PBE gives Bi2LiKO6 (#155) (on the lattice of KLiNb2O6) a computed band gap of 0.31 eV.
HSEsol gives LiNaSi2 (#44) a computed band gap of 0.58 eV.